r2SCAN run on Hf3Si (space group #86) finished: shear modulus G = 74 GPa, E-modulus = 187 GPa
r2SCAN+rVV10 with HSE06 band edges run on rhombohedral LaCuO2(01-12) covered by rock-salt KF(100) finished: valence band lineup (KF measured from LaCuO2) = -4.00 eV, conduction band lineup (KF measured from LaCuO2) = 0.580 eV